Simulation summary

hexagonal SrZn3Ga2 [P6/mmm], neutral vacancy on the strontium sublattice, calculated in a cell of 36 atoms; PBEsol; density of states N(E) averaged over approximately E_F ± 0.4 eV: 0.340 states/eV per atom